Calculated properties

crystal; space group; theory; largest atomic moment [μB]; magnetisation [T]; size of the spin polarisation at Fermi level [%]; lead of parallel spins over the best other order [meV per magnetic atom]; measured
B20 manganese monosilicide; P2₁3; r2SCAN; 2.19; 1.00; 67; 58.8; ordered moment = 0.4 μB (cubic B20, for Mn, helimagnetic ordered state), saturation magnetisation = 0.205 T (B20, bulk)